Simulation summary

compound & case & method & remark & result \\
\hline
model ruthenium native oxide, disordered RuO$_{2}$ on Ru(0001), OH density 3.8 per nm² & inhibitor layer of aniline (bound by aniline + OH* → C6H6N* + H2O), supercell area of 1.57 nm² & RPBE//r2SCAN+rVV10 & r2SCAN+rVV10 missed its lab check on layers' densities and losses; its electronic state is in doubt; one patch of a glass that a learned potential made; sensitive to the site & reaction energy per added molecule (from 0 to 0.6 per nm²) -0.23 eV; reaction energy per added molecule (from 0.6 to 1.3 per nm²) 0.30 eV; reaction energy per added molecule (from 1.3 to 1.9 per nm²) 0.11 eV; reaction energy per added molecule (from 1.9 to 2.5 per nm²) 0.09 eV; reaction energy per added molecule (from 2.5 to 3.2 per nm²) 0.50 eV; reaction energy per added molecule (from 3.2 to 3.8 per nm²) 0.88 eV \\
methylated amorphous SiO$_{2}$ with 2.8 Si-CH$_{3}$/nm² and 1.4 OH/nm² (model of SiOCH) & reaction O-H* + Ru(EtCp)(dmpd) → O-Ru(EtCp)* + Hdmpd (Ru(EtCp)(dmpd) = (2,4-dimethylpentadienyl)(ethylcyclopentadienyl)ruthenium) at a full inhibitor layer of butylphosphonic acid (bound by BuPO3H2 + OH* → PC4H10O3* + H2O; 0.7 per nm²), 1.45 nm² supercell, gas pressure 10 Pa & transition-state theory on r2SCAN+rVV10 & not checked against measurements; from a constrained structure, not a true saddle; one patch of a glass that a learned potential made; the slab may have a lower form; the top may be a constrained point on the way into the layer; with estimated vibrations & log10 of the prefactor of the reaction from the adsorbed state in s⁻¹ (250 °C) 13.7; log10 of the rate constant of the reaction from the adsorbed state in s⁻¹ (250 °C) -7.1 \\
hydrogenated amorphous silicon carbide (SiC:H) with 42% H (modelled as Si40C44H60) & reaction Si-H + H2O → Si-OH + H2 of one molecule with one Si-H bond, mean over 3 typical bonds & r2SCAN+rVV10 & barely checked against measurements; the glass is a bond-switching model; probably about 0.2 eV too low, to judge by coupled cluster on molecules & transition-state energy (relative to the free gas and the empty glass) 2.01 eV; activation barrier (from the molecule's lowest state beside the bond) 2.32 eV \\
C$_{2}$H$_{4}$/β-Si$_{3}$N$_{4}$(0001) with 6.0 NH$_{2}$ and 6.0 NH per nm² & 0.67 intact molecules per nm² & RPBE-D3//r2SCAN+rVV10 & not checked against measurements & adsorption energy (negative if bound) -0.24 eV \\
the reaction SiH2F* → SiH2* + F* on Si-terminated Mo5Si3(110) & - & harmonic transition-state theory on r2SCAN+rVV10//rev-vdW-DF2 & the same calculation in rev-vdW-DF2 missed its lab check on barriers & log10 of the forward rate constant in s⁻¹ (200 °C) -0.2; log10 of the forward rate constant in s⁻¹ (300 °C) 2.0; log10 of the forward rate constant in s⁻¹ (400 °C) 3.6; log10 of the backward rate constant in s⁻¹ (300 °C, per site at unit coverages) 6.9 \\
AlCl3 adsorbed on bare anatase TiO2(001) & coverage 0.78 per nm², intact & RPBE-D3//r2SCAN+rVV10 & not checked against measurements; partly dissociated, with a bond stretched by over 18%; the real surface's reconstruction is left out; counts from the monomer, though the vapour can be largely dimers; a bond of the surface opens & adsorption energy (negative if bound) -3.70 eV \\
vapor-phase conversion of WCl$_{6}$ and AlI$_{3}$ into WCl$_{5}$I and AlClI$_{2}$ by exchange of ligands & - & ωB97M-V//ωB97X-D3(BJ) & - & Eckart tunneling factor at the highest transition state (100 °C) 1; Eckart tunneling factor at the highest transition state (200 °C) 1; Eckart tunneling factor at the highest transition state (300 °C) 1; Eckart tunneling factor at the highest transition state (400 °C) 1 \\
Mg + Kr system (two neutral atoms in free space) & for the lowest-energy unrestricted determinant found & scalar-relativistic r2SCAN & - & expectation value of S² (1.1 Å apart) 0.00; expectation value of S² (1.2 Å apart) 0.00; expectation value of S² (1.3 Å apart) 0.00; expectation value of S² (1.4 Å apart) 0.00; expectation value of S² (1.5 Å apart) 0.00; expectation value of S² (1.6 Å apart) 0.00 \\